crystal, space group, theory, distance to the next valence band [eV]
CsPbScI6, No. 149, r2SCAN+rVV10, 0.26